Ag1 Al1 S4 Sn1 in I4̄, no. 82 (-0.8% biaxial strain in the (001) plane) was studied in HSE06 hybrid DFT, where its calculated smallest direct gap equals 2.882 eV. tetragonal SrTiO₃ in I4/mcm, no. 140 (+2.4% shear strain between [110] and [001]) was studied in DFT (PBEsol), where its lowest optical phonon at the zone centre (negative if imaginary) equals -80.66 cm⁻¹.